Simulation summary

Within DFT (r2SCAN), the recoil ejection of SiH from the surface of Si0.5Ge0.5(100)-(2 × 1) with singly H-capped dimer atoms and 0.8 × 10¹⁴ cm⁻² of added O (kick along the outward normal to the group SiH as a whole, which has 1 Si-Si, 1 Si-Ge and 1 Si-O bonds to the surface and whose Si lies 1.38 Å below the highest atom, 1.22 nm² cell at 0 K) (remark: Bader's method divides the host's own bonds unreliably) is found to have a QTAIM charge of the kicked Si atom prior to the kick of 1.55 e, an average Bader charge on the bonded Ge neighbours prior to recoil of 0.07 e and an average Bader charge on the bonded Si neighbours prior to recoil of 0.10 e. Within DFT (r2SCAN), the recoil ejection of SiH from the surface of hydrogen-modified silicon (100) (starting surface: clean, p(2×2) asymmetric dimers, amount added: 6.8 atoms/nm²) (center-of-mass impulse on SiH along the outward normal, with its Si atom 1.40 Å below the highest atom and 3 Si-Si bonds to the substrate, cell area 1.18 nm², T = 0 K) (remark: Bader's method divides the host's own bonds unreliably) is found to have a QTAIM charge of the kicked Si atom prior to the kick of 0.60 e and an average Bader charge on the bonded Si neighbours prior to recoil of 0.22 e.